Simulation summary

| compound | case | functional | remark | result |
|---|---|---|---|---|
| amorphous TiO2 with 4.1 OH per nm² | reaction C3H9OSi* + H2O → C3H10OSi + OH* at a full inhibitor layer of (dimethylamino)trimethylsilane (bound by SiMe3(NMe2) + H* → SiC3H9* + C2H7N; 3.4 per nm²), 1.46 nm² cell, gas at 10 Pa | transition-state theory on r2SCAN+rVV10 | this method missed its lab check on layers' densities and losses; one patch of a glass that a learned potential made | log10 of the net rate per site in s⁻¹, ignoring competing reactions (150 °C) -2.0; log10 of the net rate per site in s⁻¹, ignoring competing reactions (250 °C) -1.5; log10 of the net rate per site in s⁻¹, ignoring competing reactions (350 °C) -1.1; log10 of the net rate per site in s⁻¹, ignoring competing reactions (450 °C) -0.8 |
| Hf in place of one Si atom in the top plane of the Si-terminated NiSi2(111) surface | - | r2SCAN+rVV10 on rescaled rev-vdW-DF2 geometries | the same calculation in rev-vdW-DF2 missed its lab check on pure metals | substitution energy (Hf taken from solid Hf, Si returned to solid Si) 0.47 eV; segregation energy (from the like site 4.6 Å deep, negative if this site is favored) 0.20 eV |
| Hf0.5Zr0.5O2/SiO2 bilayer on (001) silicon | mean line of the regular Si atoms inside the Si in a stack | PBEsol ΔSCF on HSE06 geometries | one small model of the interface | core-level Si 2p binding energy (from the valence band maximum of Si, calibrated to one measured line) 99.59 eV |
| bare (111)-oriented rhodium surface | surface Rh atom (bonded to 9 Rh, and to C of the adsorbate; 0.1 Å above the adsorbate-free surface's top heavy atom) beside intact adsorbed acetone, surface coverage 1.01 nm⁻² | r2SCAN ΔSCF on r2SCAN+rVV10 geometries | - | core-level Rh 3d5/2 binding energy (from the Fermi level, calibrated to one measured line) 306.97 eV; core-level Rh 3d5/2 binding-energy shift (relative to the substrate's own line) -0.25 eV; initial-state part of the Rh 3d5/2 shift (relative to the substrate's own line) -0.51 eV; final-state (screening) part of the Rh 3d5/2 shift (relative to the substrate's own line) 0.26 eV |